First-principles data

[harmonic transition-state theory on r²SCAN+rVV10//rev-vdW-DF2] surface reaction Si₃H₈* + Cl* → SiH₃SiH₂SiH₂* + HCl* on the Si-terminated (112) surface of tetragonal WSi₂ (remark: the same calculation in rev-vdW-DF2 missed its lab check on barriers): log10 of the forward rate constant in s⁻¹ (200 °C, per site at unit coverages) = -2.5, log10 of the forward rate constant in s⁻¹ (300 °C, per site at unit coverages) = 0.0, log10 of the forward rate constant in s⁻¹ (400 °C, per site at unit coverages) = 1.9, log10 of the backward rate constant in s⁻¹ (300 °C, per site at unit coverages) = 5.0
[ωB97M-V//ωB97X-D3(BJ)] gas-phase reaction CoCp(CO) + C6H5OH → CoH(OC6H5)Cp(CO), second reactant: a molecular model of a phenolic hydroxyl; surface modeled: an oxidised carbon mask, or a resist (remark: not checked against measurements): activation enthalpy at 298 K (from separated reactants, triplet path) = 119.9 kJ/mol
[HSE06] quartz (SiO₂) [P3₂21], Cu substitutional on Si (CuSi), charge -2, spin 1/2, about C2 symmetry, nucleus: O with 2 Si at 1.59 to 1.64 Å, 4.37 Å from the atom with the most spin, mean of 2 alike: isotropic ¹⁷O hyperfine coupling a = -2.31 MHz, axial ¹⁷O hyperfine coupling b (A∥ = a + 2b) = -0.33 MHz, quadrupole coupling eQVzz/h of ¹⁷O = -5.31 MHz, field-gradient asymmetry η = 0.26, net spin on the atom (in its Voronoi cell) = 0.002 electrons, net p spin on the atom (in its PAW sphere) = 0.001 electrons
[RPBE//r²SCAN+rVV10] a-Al₂O₃ with 7.2 F/nm², ligand transfer F* + TiCl4 → Cl* + TiFCl3, which hands Cl to a top Al atom (originally bonded to 2 O and 2 F), 1.11 nm² slab cell (remark: not checked against measurements; one patch of a glass that a learned potential made; the surface is metastable, as it has a lower form): adsorption energy before reaction (negative if bound) = 0.48 eV, reaction energy (from the separated reactants to the separated products) = 0.04 eV, reaction energy (from the separated reactants to the adsorbed products, before desorption) = 0.19 eV, desorption energy of the gaseous product = -0.15 eV
[DD-PBE0 on HSE06 geometries] bixbyite In₂O₃, O interstitial (Oᵢ), charge -1, spin 1/2, about C1 symmetry, nucleus: O with 4 In at 2.14 to 2.21 Å, 2.67 Å from the atom with the most spin (remark: this charge is never the stable one): isotropic ¹⁷O hyperfine coupling a = -9.53 MHz, axial ¹⁷O hyperfine coupling b (A∥ = a + 2b) = -7.86 MHz, quadrupole coupling eQVzz/h of ¹⁷O = 1.42 MHz, net spin on the atom (in its Voronoi cell) = 0.042 electrons
[r²SCAN on r²SCAN+rVV10 geometries] Si(100)-(2×1) with the dangling bond of every dimer atom saturated by one H, Al atom (in C4H10Al; bonded to 2 C, and to Si of the surface) of the adsorbed product of the step Si-H* + AlEt3 → Si-AlEt2* + C2H6, adsorbate coverage of 0.85 per nm² (remark: the product may have lower forms): Bader charge of Al (ground state) = 2.10 e, Bader charge of Al (with the core hole, counting its charge) = 1.36 e, adsorbate's gain of Bader electrons with the core hole (which overstates the charge transfer) = 1.15
[RPBE//r²SCAN+rVV10] bare W(110) slab, reaction C2H5O* → C2H5* + O* at a full inhibitor layer of ethanol (bound by EtOH → C2H5O* + ½ H2; 6.7 per nm²), in-plane cell area 1.48 nm² (remark: r2SCAN+rVV10 missed its lab check on layers' densities and losses; the products may lie far above their lowest places): reaction energy (to the adsorbed products) = -0.83 eV
[r²SCAN+rVV10] bulk YF3 [Pnma], etch reaction YF3(s) + 2 H2(g) → YH2F(g) + 2 HF(g): overall reaction energy per atom removed = 9.70 eV
[r²SCAN+rVV10] ZrO₂ (T phase, P42/nmc symmetry), lattice-matched to the polar phase's (101) plane under 0% biaxial strain, in its own preferred orientation by energy: effective coordination number of Zr = 6.6, mean bond length of Zr = 2.154 Å, effective coordination number of O = 3.3, mean bond length of O = 2.154 Å
[rev-vdW-DF2] on Ru(101̄1), the step Ru(CH₂C(CH)CH₂)(a) → Ru(a) + CH₂C(CH)CH₂(a) (remark: this method puts whole depositions too far uphill): reaction energy (each species adsorbed separately) = 0.05 eV
[HSE06] O vacancy with 2 added F atoms near the amorphous HfO₂/amorphous InGaZnO₄ interface, a-InGaZnO₄ side of interface 1, d = 0.8 Å (remark: one site in one model; a nearby site is lower; a lower state of another sort isn't counted; includes a wider rearrangement of the stack; a lower structure may be missing; not checked against measurements): passivation reaction energy (negative if exothermic) exchanging atoms with F2 molecules (Fermi level at mid-gap of amorphous InGaZnO4) = -4.18 eV, passivation reaction energy (negative if exothermic) from 2 HF, releasing H2 (Fermi level at mid-gap of amorphous InGaZnO4) = 1.63 eV
[HSE06 ΔSCF on r²SCAN geometries] a-Ga₂O₃, O atom (of those within 4 Å) whose 1s level changes most at interstitial H (charge -1) (remark: not checked against measurements; a learned potential made the glass; some sites aren't minima in HSE06; some sites include a lasting rearrangement of the glass; most sites probably have a lower form): scatter (1σ) of the core-level O 1s binding-energy shift (over 16 sites) = 0.56 eV
[detailed balance with unit sticking on optB88-vdW//rev-vdW-DF2] atomic I adsorbate on the NiSi₂(111) surface with Si termination (remark: the same calculation in rev-vdW-DF2 missed its lab check on binding energies): log10 of the desorption rate constant in s⁻¹ (200 °C) = -12.6, log10 of the desorption rate constant in s⁻¹ (300 °C) = -8.0, log10 of the desorption rate constant in s⁻¹ (400 °C) = -4.7
[r²SCAN] Al [Fm3̄m], decohesion at a (111) layer of interstitial hydrogen atoms, 1.61 H atoms/nm² (1 per 9 primitive surface cells), charge-neutral supercell, cleaved between atomic layers 2.30 Å apart, H on the relaxed cleavage surface: Bader charge of H = -0.97 e, shortest H-Al distance = 1.908 Å, height of H above the outermost host atom = 0.89 Å
[ωB97X-D3(BJ)] reactant-side complex (gas-phase ligand exchange, RhCl(PF₃)₂ + AlH(CH₃)₂ → RhH(PF₃)₂ + Al(CH₃)₂Cl), singlet state: Al-Cl distance (bond that the reaction forms) = 2.28 Å, Al-Cl Mayer bond order (bond that the reaction forms) = 0.64
[r²SCAN+rVV10] T-phase (P42/nmc) Hf₀.₅Zr₀.₅O₂ (112) film with 8 layers of metal ions and vacuum on both sides, indices based on a 3.6 × 3.6 × 5.2 Å unit cell, alternating Hf/Zr layers, 1 extra O (peroxo) per 37 Å² on each side (remark: not checked against measurements): surface energy (mean of both faces, relative to the crystal and free O2 at 0 K) = 1.7 J/m², energy relative to the bulk monoclinic (P21/c) phase and free O2 at 0 K = 581.6 meV per cation, energy of the crystal that it was cut from relative to the bulk monoclinic (P21/c) phase = 94.9 meV per cation, magnitude of the difference between its faces' vacuum levels = 0.00 eV
[r²SCAN + T-matrix and Boltzmann transport] 4H-SiC [P6₃mc], F substitutional on C (FC), 4H structure, h site of the C sublattice, defect charge +3, scattering by free carriers omitted, mean over directions (remark: this method missed its lab check on dopants that give free carriers; the defect's scattering is probably a little low; rough, as a distortion around the defect is nearly unstable): threshold defect concentration (lowering the lattice thermal conductivity at 300 K by 10%) = 2.3e+18 cm⁻³, threshold defect concentration (lowering the lattice thermal conductivity at 300 K by 50%) = 6.1e+19 cm⁻³
[PBEsol on HSE06 geometries] HfO₂ on Si(110) with an interfacial SiO₂ layer, Si dangling bond (backed by three Si, a centre of the Pb family) (charge 0; spin moment 1 μB; 0.9 Å into the Si from the Si/SiO2 interface at the channel's upper face; nearest its centre are Si at 0.0 Å, Si at 2.3 Å and Si at 2.3 Å) in a stack (remark: atoms' shifts narrowly missed their lab check; one small model of the interface): initial-state Si 2p binding-energy shift caused by the defect (one atom 3.6 Å from the defect's centre) = 0.00 eV, initial-state O 1s binding-energy shift caused by the defect (one atom 3.7 Å from the defect's centre) = 0.02 eV, initial-state Si 2p binding-energy shift caused by the defect (one atom 3.7 Å from the defect's centre, the lower in value of 2 sorts there) = 0.02 eV, initial-state Si 2p binding-energy shift caused by the defect (one atom 3.7 Å from the defect's centre, the higher in value of 2 sorts there) = 0.11 eV, initial-state Si 2p binding-energy shift caused by the defect (mean over 2 atoms 3.8 Å from the defect's centre, the lower in value of 2 sorts there) = -0.02 eV, initial-state Si 2p binding-energy shift caused by the defect (one atom 3.8 Å from the defect's centre, the higher in value of 2 sorts there) = 0.05 eV
[HISS] Si dangling bond (backed by three N) near the interface of SiO2 on Si3N4, 2.0 Å into the amorphous Si3N4 from interface 1, Fermi level at the VBM of amorphous Si3N4, against H2 molecules (remark: one site in one model; not checked against measurements): formation energy from the H-passivated site (charge +1) = 0.40 eV, formation energy from the H-passivated site (charge 0) = 1.91 eV, formation energy from the H-passivated site (charge -1) = 5.33 eV
[LDA] layered hexagonal (held flat) GaN with Sc on 16.7% of the cation sites, clamped to the wurtzite phase's (0001) plane at -1% biaxial strain, one quasi-random Ga40Sc8N48 cell (remark: not checked against measurements): energy relative to the wurtzite film = 504.1 meV per formula unit
[rev-vdW-DF2 on r²SCAN+rVV10 geometries] Zr₂Al₂O₇ (amorphous), reaction Al-O + NH3 → Al-NH2 + H-O of one molecule with one Al-O bond, at one 1.79 Å bond selected for low product energy, attacked Al coordinated by 4 O, leaving O by 2 Al and 1 Zr, its other bonds at 112° and 135° to the breaking bond (remark: not checked against measurements; a learned potential made the glass; other bonds change too; the search is unsure in glasses with a metal): energy of the molecule beside the bond before it reacts (relative to the free gas and the empty glass) = 1.05 eV
[rev-vdW-DF2] single Cd atom on freestanding 1H-TaS₂ monolayer with an S divacancy formed by removing the top and bottom S atoms of one column, at the highest point of the minimum-energy path through the sheet: distance from the sheet's mid-plane = 0.04 Å, Bader charge of Cd = -0.13 e, Hirshfeld moment of Cd = 0.00 μB, net spin moment = 0 μB, shortest Cd-Ta distance = 2.61 Å, deformation energy of the sheet = 1.80 eV
[DD-r²SCAN + one-dimensional multiphonon theory with HSE06 coupling] wurtzite GaN, Ga monovacancy paired with a Mn substitutional on Ga (VGa–MnGa), spin state with total moment 4 μB for defect charge +1 and 5 μB for defect charge 0 (remark: the spin is unsure; from an extrapolated curve; such values missed their lab check badly, and real capture can be far faster): direct multiphonon capture cross-section at 300 K (hole capture at charge 0) = 3.2e-15 cm²
[LAK on r²SCAN geometries] a-InGaZnO₄ at a low density of 5.53 g/cm³, In atom (bonded to 5 O; 3.97 Å from the defect) at an O vacancy holding one H (charge -1; as H on metal; the missing O was bonded to 1 In and 2 Zn; nearest metals Zn at 1.2 Å, In at 1.9 Å, Zn at 2.1 Å, Ga at 3.1 Å and Zn at 3.7 Å) (remark: such values missed their lab check, which had only other elements; a learned potential made the glass; metals trap two of the electrons, and in HSE06 such forms are almost never as stable as charge +1; includes a lasting rearrangement of the glass): quadrupole coupling C_Q of ¹¹⁵In = -143 MHz
[PBE0-D3(BJ)/SMD//B3LYP-D4] aqueous cleavage of the B-N bond of B(OH)2-NHBH2 (a cluster model of boron nitride) by HF, 1 M etchant, 3 more waters treated explicitly, associative channel (remark: this method missed its lab check): Gibbs energy of the reactant complex relative to the separated reactants (25 °C) = 20.4 kJ/mol, Gibbs energy of the first transition state relative to the separated reactants (B-F forms and H transfer, 25 °C) = 59.0 kJ/mol, Gibbs energy of the first intermediate relative to the separated reactants (adduct, 25 °C) = 37.8 kJ/mol, Gibbs energy of the second transition state relative to the separated reactants (H transfer, 25 °C) = 63.9 kJ/mol, Gibbs energy of the second intermediate relative to the separated reactants (adduct, 25 °C) = 47.3 kJ/mol, Gibbs energy of the product complex relative to the separated reactants (25 °C) = -13.9 kJ/mol
[r²SCAN] amorphous indium gallium zinc oxide with an atomic ratio of In:Ga:Zn = 1:3:2, O atom (bonded to 1 In and 2 Zn; 2.97 Å from the defect) at interstitial H (charge -1; as a hydroxyl; nearest metals Ga at 2.4 Å, Ga at 2.5 Å, Zn at 2.6 Å, Zn at 2.7 Å and In at 2.8 Å) (remark: such values missed their lab check; a learned potential made the glass; metals trap two of the electrons, and in HSE06 such forms are almost never as stable as charge +1; the sign means little, as η is near 1): quadrupole coupling C_Q of ¹⁷O = -4.71 MHz, field-gradient asymmetry η = 0.99
[r²SCAN ΔSCF on r²SCAN+rVV10 geometries] p(2×1)-O/Mo(110) (0.5 ML, threefold hollow), surface Mo atom (bonded to O and 10 Mo, and to F of the adsorbate; 1.1 Å below the adsorbate-free surface's top heavy atom; one of 4 alike) beside reacted XeF2 (split into Xe (with no bond to the surface) and 2 × F (on Mo)), adsorbate coverage of 0.89 per nm² (remark: its lab check passed, but had no case like this; other products may be lower): core-level Mo 3d5/2 binding energy (from the Fermi level, calibrated to one measured line) = 228.12 eV, core-level Mo 3d5/2 binding-energy shift (relative to the substrate's own line) = 0.22 eV, initial-state part of the Mo 3d5/2 shift (relative to the substrate's own line) = 0.36 eV, final-state (screening) part of the Mo 3d5/2 shift (relative to the substrate's own line) = -0.14 eV
[LAK on r²SCAN geometries] bulk GaN (P63mc) in which silicon occupies 2.78% of the nitrogen positions (impurity density 1.2×10²¹ cm⁻³), regularly spaced neutral dopants, constrained to the pristine r2SCAN cell, no SO coupling (remark: not checked against measurements): shift of the conduction band edge on doping (aligned at the host's cores) = 0.117 eV, spectral weight kept by the conduction band edge = 93 %, share of the conduction band edge on Si = 0.8 %, spin splitting of the conduction band edge (minority minus majority) = 0.018 eV
[PBE0-D3(BJ)//ωB97X-D3(BJ)] gas-phase dissociative ionization e⁻ + Hf(EtCp)(NMe2) → Hf(NMe2) + EtCp⁺ + 2 e⁻ (remark: not checked against measurements; a ground state's spin is unsure): thermochemical threshold energy at 0 K = 11.93 eV
[harmonic transition-state theory on rev-vdW-DF2] surface step NiCl* + H* → Ni* + HCl* on a NiSi(111) surface terminated by both Ni and Si (remark: this method missed its lab check on barriers): log10 of the forward rate constant in s⁻¹ (200 °C, per site at unit coverages) = -8.6, log10 of the forward rate constant in s⁻¹ (300 °C, per site at unit coverages) = -4.7, log10 of the forward rate constant in s⁻¹ (400 °C, per site at unit coverages) = -2.0, log10 of the backward rate constant in s⁻¹ (300 °C, per site at unit coverages) = 9.0
[r²SCAN+rVV10] clean (110) surface of RuO₂, full inhibitor layer of aniline (bound by aniline → C6H6N* + H*), supercell area 1.18 nm², surface density 1.7 molecules per nm² (remark: another form of the layer is likelier): diameter of the widest opening once the most weakly held molecule is removed = 6.6 Å, fraction of the surface covered by the molecules' van der Waals spheres = 0.63, diameter of the widest opening = 4.3 Å, mean height of the molecules' top atoms above the surface = 3.6 Å
[B2GP-PLYP-D3(BJ)//ωB97X-D3(BJ)] reaction W(PH₃)(g) + e⁻ → W⁻(g) + PH₃⁺(g) + e⁻ (remark: not checked against measurements; includes a large, rough spin-orbit shift; a ground state's spin is unsure; the neutral has a lower form): thermochemical threshold energy at 0 K = 9.73 eV